Computed values

r2SCAN+rVV10 run on Pt cluster of 5 atoms on β-Si3N4(10-10) carrying 4.5 NH2/nm² and 4.5 NH/nm², lowest heaped or upright form (remark: an atom lies within the surface) finished: shortest Pt-Pt distance within the cluster = 2.45 Å, shortest distance to a surface N atom = 2.08 Å, net Bader charge on the cluster = -0.62 e, net Hirshfeld spin moment on the cluster = 0.0 μB, adhesion energy against the free cluster frozen in this shape (positive if bound) = 6.77 eV